1. Y2AgSi3 [Fmmm]: r2SCAN meta-GGA Si–Si nearest-neighbor distance 2.33 angstrom, nearest-neighbour Ag–Si distance 2.40 angstrom, nearest-neighbour Y–Si distance 3.06 angstrom, nearest-neighbour Y–Ag distance 3.13 angstrom
2. La6Si2SbTe3 [C2/m]: r²SCAN+rVV10 reflectance trough wavelength 630 nm, R at the reflectance dip 31 %